Computed values

The (130) surface of Fe3O4 in Cmcm was studied in the study of adsorption in HSE06 (starting from r²SCAN's structures), where its Ead of H using HSE06 equals -0.67 eV. Within the study of adsorption in HSE06 (starting from r²SCAN's structures), the (10-14) surface of LaHfN2 in R-3m is found to have an Ead of H using HSE06 of -0.33 eV, an Ead of S using HSE06 of -1.45 eV and a HSE06 adsorption energy difference ΔE_H* − ΔE_S* of 1.12 eV. Within the study of adsorption in HSE06 (starting from r²SCAN's structures), the orthorhombic Rh6CuIn5(010) surface in Cmmm, orthorhombic is found to have an Ead of H using HSE06 of -0.60 eV, a CO adsorption energy (HSE06) of -2.101 eV and a ΔE_ads(H) − ΔE_ads(CO) (HSE06) of 1.50 eV. the triclinic Li4Bi2O5(12-1) surface in P-1, triclinic was studied in the study of adsorption in HSE06 (starting from r²SCAN's structures), where its Ead of H using HSE06 equals 0.50 eV.